Calculated properties

With DFT (LDA), we obtain for ordered PbSe$_{0.375}$Te$_{0.5}$S$_{0.125}$ (Pm, monoclinic) (remark: doubtful: it includes the strain energy of another functional's geometry) a mixing enthalpy with respect to P2/m Pb$_8$Se$_3$Te$_5$ and P2/m Pb$_8$Se$_3$S$_5$ of 17.79 meV atom⁻¹.
Calculations on titanium molybdenum chromium nitride (TiMo$_2$CrN$_4$) (Cm, monoclinic) with hybrid DFT (HSE06) yield a max. atomic spin moment m$_s$ of 2.455 μ_B.